Be₄Te₃Se (P4̄m2), tellurium vacancy (VTe), site 2f at 0.5 0.5 0.26
functional: r2SCAN with HSE06 band edges
remark: further charges may be stable
number of unpaired spins in charge state +2: 0.00
number of unpaired spins in charge state +1: 1
number of unpaired spins in charge state 0: 0.00

Zn₂SiO₄-III (Pnma), zinc vacancy (VZn), in the growth that favours it most
functional: r2SCAN with HSE06 band edges
formation energy with the Fermi level at midgap: 3.53 eV

Ta₄Co₅As₅ (I4̄), substitutional oxygen impurity at the arsenic site (OAs), site 2c at 0 0.5 0.25
functional: r2SCAN with HSE06 band edges
zero-phonon line (ZPL) for electron capture at q = 0: 0.96 eV
relaxation energy for electron capture in charge state 0: 0.45 eV
emission maximum assuming radiative electron capture by a center of charge 0: 0.51 eV
spectral width of the emission at T = 300 K (e⁻ capture, initial q = 0): 0.36 eV

wurtzite BeTe (P63mc), interstitial Be, in the growth that favours it most
functional: r2SCAN with HSE06 band edges
formation energy with the Fermi level at midgap: 3.83 eV

TiNiAs (Pnma), neutral titanium vacancy (VTi), Ti-rich
functional: r2SCAN meta-GGA
E_form: 1.55 eV

Sr₃CaO₄ (Cmmm), substitutional fluorine impurity at the oxygen site (FO), site 4i at 0 0.26 0, in the growth that favours it most
functional: r2SCAN with HSE06 band edges
formation energy with the Fermi level at midgap: -1.15 eV

AlN, beryllium–carbon defect pair (BeAl–CN)
functional: r2SCAN meta-GGA
remark: Be_Al–C_N(+4) may not be converged
metastable (+4/+3) level relative to the valence band maximum: 0.30 eV

As₂Se₂S (C2/m), antisite sulfur on the arsenic sublattice (SAs), site 4i at 0.11 0 0.42
functional: DD-RSH-CAM
(+1/0) level relative to the valence band maximum: 0.21 eV
(+1/0) level's depth below the conduction band minimum: 0.82 eV
(0/-1) level relative to the valence band maximum: 0.24 eV
(0/-1) level's depth below the conduction band minimum: 0.79 eV
(-1/-3) level relative to the valence band maximum: 0.74 eV
(-1/-3) level's depth below the conduction band minimum: 0.29 eV

tetragonal PdS, substitutional fluorine impurity at the sulfur site (FS)
functional: r2SCAN with HSE06 band edges
(+1/0) level relative to the valence band maximum: 0.83 eV
(+1/0) level's depth below the conduction band minimum: 0.02 eV

HfO2, V migration by the interstitial mechanism, polar orthorhombic, charge +2, unpaired electrons: 3
functional: HSE06 hybrid DFT
remark: r2SCAN's barrier changed by +0.32 eV from the smaller supercell to the larger, so it may not be converged in the cell's size; this method missed its lab check
migration barrier along [0 0 1]: 3.13 eV

(101̄0) BaAl(BO₃)F₂ surface (P6̄2c), terminated by half a layer of Ba over O
functional: r2SCAN meta-GGA
out-of-plane displacement of outer barium atoms (positive away from the slab centre): -0.19 Å

(001) Bi₃RhO₇ surface (C222₁), terminated by 2 O over BiRh
functional: r2SCAN meta-GGA
work function: 5.12 eV

double perovskite Ca₂ScSbO₆, substitutional fluorine impurity at the oxygen site (FO), site 4e at 0.16 0.03 0.26, in the growth that favours it most
functional: r2SCAN with HSE06 band edges
formation energy E_f of the defect with charge +1 for a Fermi level at the top of the valence band: -2.29 eV
formation energy E_f of the defect with charge 0 for a Fermi level at the top of the valence band: 2.31 eV
formation energy E_f of the defect with charge -1 for a Fermi level at the top of the valence band: 6.34 eV

(100) AlCrTaO₆ surface (P4₂nm), terminated by 3 O over AlCrTa, from the bulk band edges
functional: r2SCAN meta-GGA
electron affinity χ: 6.47 eV

Sr₂ScGaO₅ (Ima2), substitutional nitrogen impurity at the oxygen site (NO), site 4b at 0.25 0.66 0.34
functional: r2SCAN with HSE06 band edges
number of unpaired spins in charge state +2: 1
number of unpaired spins in charge state +1: 0.00
number of unpaired spins in charge state 0: 1
number of unpaired spins in charge state -1: 0.00

InP, cadmium–zinc defect pair (CdIn–ZnIn)
functional: HSE06 hybrid DFT
remark: the host may rearrange around Cd_In–Zn_In(0)
binding energy of the complex (isolated defects minus complex) for Fermi energy at the valence band edge: 0.22 eV
binding energy of the complex (isolated defects minus complex) for neutral pair from neutral constituents: 0.22 eV